Simulation summary

CH₃CH₂OH* dissociation to CH₂CH₂OH* and H* on the Ru(0001) surface at a Cp precoverage of 1.9 nm⁻², 1.59 nm² cell by r²SCAN+rVV10//rev-vdW-DF2 (remark: the same calculation in rev-vdW-DF2 missed its lab check on clean surfaces' barriers; any barrier to entering the layer is left out) -> transition-state energy relative to the gas-phase reactant -0.15 eV